First-principles data

* GdZrNbB6 (P63/mmc): r2SCAN meta-GGA net magnetization 0.78 μB per atom
* Au$_{2}$K$_{4}$O (I4/mmm): HSE06 hybrid DFT calculated minimum direct band gap 1.68 eV